{"formula": "NH2-, OH- and NH-terminated amorphous Si2N2O (1.7, 3.4 and 3.4 per nm², respectively)", "case": "C atom (bonded to 3 F and C; one of 2 alike) of intact adsorbed hexafluoroacetylacetone (enol), adsorption density 0.85 nm⁻²", "xc": "PBEsol ΔSCF on r2SCAN+rVV10 geometries", "remark": "not checked against measurements; one small patch, and a learned potential made the glass; the surface is metastable, as it has a lower form; at best metastable, as a reacted form is lower", "core-level C 1s binding-energy shift relative to C bonded to 3 F and C in gaseous Hhfac, a mean over 2 such atoms [eV]": -1.63}
{"formula": "HfZrO4", "sg": "Pc", "case": "C on O's site next to Y on Hf's site, polar orthorhombic phase, Hf and Zr in alternate (001) planes, charge -1, on the O site with 2 Hf at 2.12 to 2.24 Å and 2 Zr at 2.15 to 2.26 Å, atom: C with 1 O at 1.58 Å, 1 Hf at 2.12 Å, 2 Zr at 2.12 to 2.32 Å and 1 Y at 2.45 Å, part of the defect", "xc": "r2SCAN ΔSCF", "remark": "such values missed their lab check", "C 1s core-level binding energy shift relative to substitutional C on the O site in charge state -2 [eV]": 2.56, "initial-state C 1s binding-energy shift with respect to the C_O defect with charge -2 [eV]": 2.28, "final-state relaxation contribution to the C 1s BE shift (reference: C on the O sublattice at charge -2) [eV]": 0.28}
{"formula": "clean RuAl(110) slab", "case": "C atom (bonded to O and 2 C, and to Ru of the surface; one of 2 alike) of intact adsorbed hexafluoroacetylacetone (enol), adsorption density 1.00 nm⁻²", "xc": "RPBE ΔSCF on r2SCAN+rVV10 geometries", "remark": "not checked against measurements", "core-level C 1s binding-energy shift (relative to C bonded to O and 2 C in gaseous Hhfac, a mean over 2 such atoms, after adding the adsorbate-free surface's work function) [eV]": -3.73}
{"formula": "TiO2(001) (anatase, hydroxylated, terminal OH at 4.7 nm⁻²)", "case": "C atom (bonded to 3 H and N; 5.4 Å above the adsorbate-free surface's top heavy atom; one of 4 alike) of intact adsorbed HfCp(NMe2)3, adsorption density 0.78 nm⁻²", "xc": "HSE06 ΔSCF on r2SCAN+rVV10 geometries", "remark": "not checked against measurements; the real surface's full reconstruction is left out; at best metastable, as a reacted form is lower", "carbon 1s binding energy relative to that of C bonded to 3 H and one N in cyclopentadienyl tris(dimethylamino)hafnium vapour [eV]": 0.52}
{"formula": "hydroxylated bixbyite In2O3(111), with 3.4 bridging OH per nm²", "case": "C atom (in C2H6Ga; bonded to 3 H and Ga; C-Ga 1.95 Å) of the adsorbed product of the step O-H* + GaMe3 → O-GaMe2* + CH4, coverage 0.56 per nm²", "xc": "PBEsol ΔSCF on r2SCAN+rVV10 geometries", "remark": "not checked against measurements; the product may have lower forms", "chemical shift ΔEb of the C 1s core level relative to C with 3 H and one Ga as bonded neighbours in an isolated Ga(CH3)3 molecule [eV]": -1.87}
{"formula": "SiO2/4H-SiC(1-100) stack", "case": "C atom (bonded to 1 C at 1.56 Å and 3 Si at 1.90 to 1.95 Å; bonded to the added C; 1.1 Å into the 4H-SiC from the interface) at interstitial C (charge -1; spin moment 1 μB; 0.9 Å into the 4H-SiC from the interface) in a stack", "xc": "HSE06 ΔSCF", "remark": "atoms' shifts narrowly missed their lab check; one small model of the interface; the mean of any spin-split line; includes a wider rearrangement of the stack; atoms move off their sites", "C 1s BE shift (reference: mean peak position inside defect-free 4H-SiC) [eV]": 0.29}
{"formula": "hydroxylated (0001) surface of α-Al2O3 with a bridging OH density of 15.3 nm⁻²", "case": "C atom (in a molecule with no bond to the surface; bonded to H, O and C) of intact adsorbed benzaldehyde, adsorption density 0.73 nm⁻²", "xc": "HSE06 ΔSCF on r2SCAN+rVV10 geometries", "remark": "not checked against measurements; less sure, as electrons probably drifted into a level that the hole pulls down", "core-level C 1s binding-energy shift (relative to C bonded to H, O and C in gaseous benzaldehyde) [eV]": -1.14}
{"formula": "adsorbate-free W (110) facet", "case": "C atom (bonded to 3 H and C; one of 4 alike) of intact adsorbed SiH3(NiPr2), adsorption density 0.88 nm⁻²", "xc": "r2SCAN ΔSCF on r2SCAN+rVV10 geometries", "remark": "not checked against measurements; partly dissociated, with a bond stretched by over 18%; at best metastable, as a reacted form is lower; the hole is probably overscreened in this small cell", "EB(C 1s) + Φ(adsorbate-free surface) − EB(C 1s, C bonded to 3 H and C in SiH3(NiPr2) gas) [eV]": -0.41, "final-state part of ΔBE(C 1s) vs. C bonded to 3 H and C in SiH3(NiPr2)(g) (work function Φ of the adsorbate-free surface added) [eV]": -1.19}
{"formula": "(0001)-oriented β-Si3N4 with surface concentrations of 6.0 × 10¹⁴ NH2/cm² and 6.0 × 10¹⁴ NH/cm²", "case": "C atom (in a molecule with no bond to the surface; bonded to 3 H and N; one of 6 alike) of intact adsorbed HfCp(NMe2)3, adsorption density 0.67 nm⁻²", "xc": "r2SCAN ΔSCF on r2SCAN+rVV10 geometries", "remark": "not checked against measurements", "carbon 1s binding energy relative to that of C bonded to 3 H and one N in cyclopentadienyl tris(dimethylamino)hafnium vapour [eV]": -0.58, "C 1s core-level shift in the initial-state approximation, referenced to C bonded to 3 H and N in gaseous tris(dimethylamido)cyclopentadienylhafnium [eV]": -0.03, "final-state (relaxation) contribution to the C 1s binding-energy shift vs C bound to 3 H and one N in gaseous CpHf(NMe2)3 [eV]": -0.55}
{"formula": "bare θ-TaN(0001), ending in Ta", "case": "C atom (in CH2O; bonded to H and O, and to 3 Ta of the surface) of reacted HCOOH (split into CH2O (on Ta) and O (on Ta)), adsorption density 1.12 nm⁻²", "xc": "RPBE ΔSCF on r2SCAN+rVV10 geometries", "remark": "not checked against measurements; the surface is metastable, as it has a lower form; other products may be lower", "ΔBE(C 1s) vs. C bonded to H and 2 O in HCOOH(g) (adsorbate-free surface work function added) [eV]": -6.02}
{"formula": "adsorbate-free Ru (0001) facet", "case": "C atom (bonded to 3 H and C; one of 3 alike) of intact adsorbed tBuOH, adsorption density 0.99 nm⁻²", "xc": "RPBE ΔSCF on r2SCAN+rVV10 geometries", "remark": "not checked against measurements", "core-level C 1s binding-energy shift (relative to C bonded to 3 H and C in gaseous tBuOH, after adding the adsorbate-free surface's work function) [eV]": -0.96}
{"formula": "clean (001) face of HfO2 in the monoclinic phase", "case": "C atom (bonded to H, 2 C and Ru; one of 4 alike) of intact adsorbed Ru(EtCp)2, adsorption density 0.95 nm⁻²", "xc": "PBEsol ΔSCF on r2SCAN+rVV10 geometries", "remark": "not checked against measurements; the surface is metastable, as it has a lower form; partly dissociated, with a bond stretched by over 18%; a bond of the surface opens", "core-level C 1s binding-energy shift (relative to C bonded to H, 2 C and Ru in gaseous Ru(EtCp)2, a mean over 4 such atoms) [eV]": 0.46}
{"formula": "adsorbate-free Al (111) facet", "case": "C atom (in C4H10AlO; bonded to 3 H and Al) of the adsorbed product of the step AlMe2(OiPr) → AlMe(OiPr)* + Me*, adsorption density 0.91 nm⁻²", "xc": "RPBE ΔSCF on r2SCAN+rVV10 geometries", "remark": "not checked against measurements; the product may have lower forms; the hole is probably overscreened in this small cell", "ΔBE (C 1s, adsorbate-free surface WF added) vs. C bonded to 3 H and Al in the gas-phase DMAI monomer, AlMe2(OiPr) [eV]": -1.58}
{"formula": "adsorbate-free Cu (111) facet", "case": "C atom (bonded to 2 H, N and C; one of 2 alike) of intact adsorbed SiH3(NEt2), adsorption density 1.14 nm⁻²", "xc": "PBEsol ΔSCF on r2SCAN+rVV10 geometries", "remark": "not checked against measurements", "core-level C 1s binding-energy shift (relative to C bonded to 2 H, N and C in gaseous SiH3(NEt2), after adding the adsorbate-free surface's work function) [eV]": -0.87}
{"formula": "(100)-oriented Si0.5Ge0.5 in the 2×1 dimer reconstruction with one chemisorbed H at every dimer atom", "case": "C atom (in C6H18N3Ti; bonded to 3 H and N; one of 6 alike) of the adsorbed product of the step Si-H* + Ti(NMe2)4 → Si-Ti(NMe2)3* + HNMe2, adsorption density 0.82 nm⁻²", "xc": "r2SCAN ΔSCF on r2SCAN+rVV10 geometries", "remark": "not checked against measurements; one random arrangement of the alloy; the product may have lower forms", "ΔBE(C 1s) referenced to C with 3 H neighbors and one N neighbor in gaseous Ti(NMe2)4, 8-atom average [eV]": -0.55, "initial-state part of the C 1s shift (relative to C bonded to 3 H and N in gaseous Ti(NMe2)4, a mean over 8 such atoms) [eV]": 1.08, "final-state (screening) part of the C 1s shift (relative to C bonded to 3 H and N in gaseous Ti(NMe2)4, a mean over 8 such atoms) [eV]": -1.63}
{"formula": "OH-terminated MgO(111) with a bridging OH density of 13.1 nm⁻²", "case": "C atom (bonded to 3 H and Ga; one of 3 alike) of intact adsorbed GaMe3, adsorption density 1.09 nm⁻²", "xc": "PBEsol ΔSCF on r2SCAN+rVV10 geometries", "remark": "not checked against measurements", "chemical shift ΔEb of the C 1s core level relative to C with 3 H and one Ga as bonded neighbours in an isolated Ga(CH3)3 molecule [eV]": -2.74}
{"formula": "adsorbate-free Mo (110) facet", "case": "C atom (bonded to 4 C; one of 2 alike) of intact adsorbed 2,2,6,6-tetramethyl-3,5-heptanedione (enol), adsorption density 0.65 nm⁻²", "xc": "RPBE ΔSCF on r2SCAN+rVV10 geometries", "remark": "not checked against measurements", "core-level C 1s binding-energy shift (relative to C bonded to 4 C in gaseous Hthd, a mean over 2 such atoms, after adding the adsorbate-free surface's work function) [eV]": -0.85}
{"formula": "α-cristobalite SiO2(101) with a surface NH2 density of 4.9 nm⁻²", "case": "C atom (in C6H18N3Zr; bonded to 3 H and N; one of 6 alike) of the adsorbed product of the step N-H* + Zr(NMe2)4 → N-Zr(NMe2)3* + HNMe2, adsorption density 0.61 nm⁻²", "xc": "PBEsol ΔSCF on r2SCAN+rVV10 geometries", "remark": "not checked against measurements; one of several forms of this termination; the surface is metastable, as it has a lower form; the product may have lower forms", "core-electron binding-energy shift, C 1s, relative to C bonded to 3 H and N in Zr(NMe2)4 gas, averaged over 8 such sites [eV]": -1.17}
{"formula": "bare 4H-SiC(11-20)", "case": "C atom (in CH3; bonded to 3 H, and to Si of the surface) of reacted GaMe3 (split into C2H6Ga (on C) and CH3 (on Si)), coverage 0.93 per nm²", "xc": "HSE06 ΔSCF on r2SCAN+rVV10 geometries", "remark": "not checked against measurements; other products may be lower", "chemical shift ΔEb of the C 1s core level relative to C with 3 H and one Ga as bonded neighbours in an isolated Ga(CH3)3 molecule [eV]": -0.89}
{"formula": "monoclinic gallium oxide", "case": "C_O–Sn_Ga pair, charge +1, on the O site with 3 Ga at 1.84 to 1.94 Å and the Ga site with 6 O at 1.94 to 2.07 Å, atom: C with 1 O at 1.58 Å, 2 Ga at 1.94 Å and 1 Sn at 2.09 Å, part of the defect", "xc": "HSE06 ΔSCF on r2SCAN geometries", "remark": "such values missed their lab check", "C 1s binding energy minus that of interstitial carbon in charge state +4 [eV]": -8.06}
{"formula": "fluorinated wurtzite ZnO(0001), with 5.6 bridging F per nm²", "case": "C atom (in C3H9Si; bonded to 3 H and Si; one of 3 alike) of reacted SiMe3Cl (split into C3H9FSi (with F from the slab, with no bond to the surface) and Cl (on Zn)), adsorption density 0.92 nm⁻²", "xc": "PBEsol ΔSCF on r2SCAN+rVV10 geometries", "remark": "not checked against measurements; the slab has an unscreened polarization field; other products may be lower", "C 1s BE shift referenced to C attached to 3 H and one Si in chlorotrimethylsilane vapor [eV]": -0.32}
{"formula": "adsorbate-free Ta (110) facet", "case": "C atom (in C10H8Mg; bonded to H and 2 C, and to Ta of the surface; one of 2 alike) of reacted MgCp2 (split into C10H8Mg (on Ta) and 2 × H (on Ta)), adsorption density 0.81 nm⁻²", "xc": "r2SCAN ΔSCF on r2SCAN+rVV10 geometries", "remark": "not checked against measurements; other products may be lower", "core-level C 1s binding-energy shift (relative to C bonded to H, 2 C and Mg in gaseous MgCp2, after adding the adsorbate-free surface's work function) [eV]": -1.20, "initial-state part of the C 1s shift (relative to C bonded to H, 2 C and Mg in gaseous MgCp2, after adding the adsorbate-free surface's work function) [eV]": 1.61, "final-state (screening) part of the C 1s shift (relative to C bonded to H, 2 C and Mg in gaseous MgCp2, after adding the adsorbate-free surface's work function) [eV]": -2.81}
{"formula": "TiSi2(001) (Strukturbericht C54, clean surface)", "case": "C atom (bonded to 4 C) of intact adsorbed dicobalt hexacarbonyl tert-butylacetylene, adsorption density 0.64 nm⁻²", "xc": "r2SCAN ΔSCF on r2SCAN+rVV10 geometries", "remark": "not checked against measurements; the thin slab distorts; the surface is metastable, as it has a lower form; partly dissociated, with a bond stretched by over 18%; a charge-transfer final state, so the main line may lie higher", "core-level C 1s binding-energy shift (relative to C bonded to 4 C in gaseous CCTBA, after adding the adsorbate-free surface's work function) [eV]": -2.24, "final-state (screening) part of the C 1s shift (relative to C bonded to 4 C in gaseous CCTBA, after adding the adsorbate-free surface's work function) [eV]": -1.47}
{"formula": "Ir(111)-(2×2)-O (θ = 1/4, fcc sites)", "case": "C atom (bonded to 3 H and C; C-C 1.52 Å; one of 2 alike) of intact adsorbed tBuNH2, adsorption density 0.98 nm⁻²", "xc": "PBEsol ΔSCF on r2SCAN+rVV10 geometries", "remark": "not checked against measurements", "core-level C 1s binding-energy shift (relative to C bonded to 3 H and C in gaseous tBuNH2, after adding the adsorbate-free surface's work function) [eV]": -0.35}